PBEsol interface line-up with HSE06 oxide band edges gives the TiN/2.6 nm HfO2/0.4 nm SiO2 gate stack (cap plane: 1 Y, O plane: 2 N) an effective metal work function of 4.37 eV.
PBEsol interface line-up with HSE06 oxide band edges gives WC on 1.8 nm HfO2 and 0.7 nm SiO2, cap plane with 1 Sc, oxygen plane with 3 N an effective metal work function of 4.56 eV.
PBEsol interface lineup with HSE06 oxide band edges gives the 1.8-nm HfO2/0.7-nm SiO2 dielectric stack with ZrN top electrode (1 Zr at cap plane, 3 N at oxygen plane, 4 Hf at contact plane, 4 C at second plane) an effective metal work function of 4.05 eV.
PBEsol interface line-up with HSE06 oxide band edges predicts that HfN on 2.2 nm HfO2 and 0.7 nm SiO2, oxygen plane with 1 C and 2 N has an effective metal work function of 4.18 eV.